Simulation summary

1. BO3SbSr3 in P63/mmc, no. 194, Bi_Sb, substitution level 1/6: DFT-HSE06 (remark: doubtful: it includes the strain energy of another functional's geometry) substitution energy 0.36 eV
2. CsCl-type CoFe: DFT-PBEsol average DOS within approximately ±0.4 eV of the Fermi level 0.870 states/eV per atom, spin polarization near the Fermi level -64.80 %, highest spin moment of any atom 2.736 μB; vs experiment: ordered moment = 2.9 μB (for Fe)
3. Pt4Se10Ti in P-3m1, no. 164, Se_Pt^{0} (site 2 of 2), supercell size: 45 atoms: r²SCAN+D3(BJ) average nearest-neighbor outward relaxation at the defect site 0.131 Å, displacement d_max of the most displaced host atom 0.150 Å
4. CoYb3 in Pnma, no. 62, (100) surface plane, 7.1 Å slab: DFT-r2SCAN (remark: doubtful) surface formation energy 0.81 J/m2
5. Ag2NiPd6Sn3 in C2/m, no. 12: DFT-r2SCAN (remark: doubtful: the average over energy may be far from the value at the Fermi level itself, and can even change the other way) average DOS within approximately ±0.4 eV of the Fermi level 0.411 states/eV per atom
6. Al3GaMg2O8 in R-3m, no. 166: DFT-r2SCAN crystallographic density D_x 4.017 g/cm^3, average nearest-neighbor distance ⟨d_NN⟩ 1.927 Å, lattice parameter a 5.739 Å, lattice parameter c 14.23 Å, mean nearest-neighbour (NN) distance of aluminum for a coordination number of 6 1.922 Å, mean nearest-neighbour (NN) distance of gallium for a coordination number of 6 1.984 Å
7. Bi2PSn4 in R-3m, no. 166, (10-11) surface plane, 3.7 Å slab: vdW-DF-cx calculated bandgap energy 0.00 eV
8. Mg2YIn3 in C2/m, Sn substituting for In (next to 4 In, 4 Mg and 4 Y), 1 in 18: DFT-PBEsol substitution energy -0.31 eV
9. MoCo8 in I4/mmm, (001) surface, 7.0 Å film: DFT-r2SCAN (remark: doubtful) magnetization M 1.47 μ_B/atom
10. monoclinic silver carbonate, Se_C, doped with 25% selenium: DFT-r2SCAN lattice parameter a 3.462 Å, lattice parameter b 9.847 Å, lattice parameter c 4.688 Å, avg. dopant–NN distance (3 neighbors) 1.711 Å, change in average atomic volume 6.370 %
11. HgZn4SeTe4 in R3m: Stillinger-Weber (force field) shear modulus (VRH average) 20.15 GPa, modulus of elasticity (Hill average) 53.70 GPa, C11 78.03 GPa, C12 39.35 GPa, C13 39.28 GPa, C33 91.33 GPa
12. Ti2Mo2C3 in R-3m, neutral Mo vacancy, 28-atom cell, from the pure elements: DFT-HSE06 (remark: doubtful: it includes the strain energy of another functional's geometry) formation energy E_f 4.56 eV
13. FeIn2S4 (iron indium sulfide) in I-42m, no. 121, (101) surface plane, 9.9 Å slab: DFT-HSE06 valence band maximum below the vacuum level 6.23 eV
14. InNa5S4 in P21/m, no. 11, V_S^{0} (site 2 of 3), vs. pure elements, 40 atoms/cell: DFT (LDA) (remark: doubtful: it includes the strain energy of another functional's geometry) formation energy E_f 2.80 eV
15. Ag3Al10Au9Cd2Sr6 in P1, no. 1, middle one of the dopant pairs: HISS (remark: doubtful: it includes the strain energy of another functional's geometry) E_int of the pair (< 0 for attraction) 0.119 eV
16. Pb4S2Se3Sn2Te in Amm2, no. 38: DFT-r2SCAN CBM effective mass 1.24 m0